DFT results

* (100) TaCoNi surface (I4mm, tetragonal), d_slab = 6.2 Å: PBEsol+DMFT largest lasting moment of a d shell in the paramagnet 0.585 μB, largest instantaneous moment of a d shell 1.502 μB, mass enhancement of the quasiparticles 1.683
* Fe3Pt2Pd2Ni3 (P4mm, tetragonal), Co substituting for Ni (Co_Ni) (next to 4 Fe, 4 Ni and 4 Pt), with 16.7% cobalt: PBEsol+DMFT largest lasting moment of a d shell in the paramagnet 2.726 μB, largest instantaneous moment of a d shell 2.889 μB
* monoclinic wolframite ScNbO4: PBEsol+DMFT largest lasting moment of a d shell in the paramagnet 0.000 μB, largest instantaneous moment of a d shell 1.352 μB
* KV5S8 (C2/m, monoclinic), neutral vacant S site (Va_S) (site 1 of 4), 28 atoms per supercell: PBEsol+DMFT largest lasting moment of a d shell in the paramagnet 2.594 μB, largest instantaneous moment of a d shell 2.857 μB